Calculated properties

Calculations on AgPdSn2F11 in C2/m with DFT (r2SCAN) yield a hole effective mass along the b axis of 1.9 mₑ and a m* of holes at 10° from the normal to (100) of 18 mₑ.